Computed values

monoclinic Ba4Cd2Sb3P [Cm, #8]; r²SCAN; me* 0.77 m_e
InAl2Se3 [C2/m]; DFT-LDA; me* 0.28 m_e
monoclinic AgZnGaS3 [Cm, #8]; GGA-PBEsol; me* 0.14 m_e
tetragonal LiGaSe2 (lithium gallium selenide) [P-4m2, #115]; r²SCAN; me* 0.19 m_e
monoclinic La2In2Se5S [Cm, #8]; rVV10; me* 0.41 m_e
tetragonal YGaAl2N4 [P-42m, #111]; GGA-PBEsol; me* 0.23 m_e
monoclinic CaN6 [P21/m, #11]; HSEsol+SOC; me* 1.11 m_e
LuHBr2 [P63/mmc]; r2SCAN+rVV10; me* 0.78 m_e
rhombohedral KN3 (potassium azide) [R-3m, #166]; r²SCAN; me* 1.05 m_e
HgAsP [R3m]; r2SCAN-L; me* 0.26 m_e
monoclinic NaLiMgCl4 [P2/m, #10]; r2SCAN+D3(BJ); me* 0.41 m_e
tetragonal AlBP2 [P-4m2, #115]; DFT-LDA; me* 0.43 m_e
monoclinic Mg2SiTe3Se [Cm, #8]; HLE16; me* 1.10 m_e
hexagonal RaPdO3 [P63mc, #186]; DFT-LDA; me* 1.14 m_e
rhombohedral CaLa2ZrO6 [R-3, #148]; SG4 (remark: doubtful); me* 2.59 m_e
tetragonal Cd4HgS5 [I-4, #82]; GGA-PBEsol; me* 0.08 m_e
trigonal Li6NCl3 [P-3m1, #164]; GGA-PBEsol; me* 0.47 m_e
Cd2YPO6 [R-3]; vdW-DF-cx; me* 0.33 m_e
I4BrCl [P1]; PBEsol+D3(BJ) (remark: doubtful); me* 0.65 m_e
tetragonal CsLi2SeCl [I4mm, #107]; DFT-LDA; me* 0.50 m_e
Pb4SSeTe2 [Pmm2]; HSE (remark: doubtful); me* 0.16 m_e
monoclinic Mg3PBr3 [Pm, #6]; r²SCAN; me* 0.29 m_e
tetragonal Li2MgSiSe4 [I-4, #82]; r²SCAN; me* 0.71 m_e
monoclinic Na2AcYTe3S [Pm, #6]; rVV10; me* 0.50 m_e